Computed values

HSE06+rVV10 on r2SCAN+rVV10 geometries gives one W atom on a free-standing trigonal-prismatic (1H) MoS2 monolayer lacking one S atom in the upper face and the S atom directly beneath it (remark: the same calculation in r2SCAN+rVV10 missed its lab check) a binding energy (at its deepest site, against the free atom, positive if bound) of 5.42 eV, an energy relative to the free atom (at the transition state for passing through) of -2.66 eV, an energy relative to an adatom on the pristine sheet (at its deepest site) of -3.58 eV and an energy relative to an adatom on the pristine sheet (at the transition state for passing through) of -0.82 eV. ωB97M-V without VV10//ωB97X-D3(BJ) gives gaseous P(OMe)2 (name: dimethoxophosphorus) a dipole moment of 2.05 D. r2SCAN+rVV10//rev-vdW-DF2 predicts that the reaction Ru(MeCp)2(g) + 12 (CH3)2NNH2(g) → Ru(s) + 12 CH3NCH2(g) + 12 HCN(g) + 19 H2(g) (remark: this method missed its lab check, putting depositions too far uphill) has an electronic reaction energy of 25.46 eV, a reaction free energy with each gas at 1 bar (200 °C) of -1.16 eV, a reaction free energy with each gas at 1 bar (300 °C) of -5.53 eV and a reaction free energy with each gas at 1 bar (400 °C) of -9.97 eV. PBE0-D3(BJ) predicts that gaseous SnMe3(NHEt) has a shortest Sn-C distance (centre to ligand) of 2.140 Å, a longest Sn-C distance (centre to ligand) of 2.154 Å, a Sn-N distance (centre to ligand) of 2.040 Å, an intrinsic atomic orbital charge on the central Sn of 1.28 e and a Bader charge on the central Sn of 1.75 e. HSE06 gives Ru on Y's site in YAl3N4 [Cm] (an ordered alloy) (remark: less sure for a partly filled d or f shell; a charge may not be stable; the host's gap may be too narrow) a transition level above valence band (-1/-2) of 3.53 eV and a transition level below conduction band (-1/-2) of 0.21 eV. HSE06 gives cation-deficient wurtzite Al0.75Sc0.25N with 4.17% of cation sites vacant to compensate Si on 12.5% of cation sites (zero stress, single Al28Sc12Si6N48 SQS, monodomain state) (remark: not checked against measurements) an elastic constant C11 of 314 GPa, an elastic constant C12 of 141 GPa, an elastic constant C13 of 115 GPa, an elastic constant C33 of 246 GPa and an elastic constant C44 of 106 GPa. BEEF-vdW on rescaled rev-vdW-DF2 geometries gives a substitutional platinum impurity on a host site 2.3 Å below the stepped (321) face of molybdenum (remark: the same calculation in rev-vdW-DF2 missed its lab check on pure metals) a substitution energy (Pt taken from solid Pt, Mo returned to solid Mo) of 0.73 eV and a segregation energy (from the like site 4.0 Å deep, negative if this site is favored) of 0.39 eV. PBE0-D3(BJ)/SMD//B3LYP-D4 predicts that the neutral hydrolysis of the Ge–H bond of SiGe in aqueous media (cluster model: Ge(SiH3)3–H) (model with 3 extra explicit waters, reacting directly in pure water without forming an adduct) (remark: this method missed its lab check; the change with temperature is unreliable; ωB97M-V's barriers for Ge and SiGe are far above those from measured etch rates) has a log10 of the Eyring rate per bond in s⁻¹ (80 °C, in pure water) of -16.1 and a log10 of the Eyring rate per bond in s⁻¹ (160 °C, in pure water) of -12.1.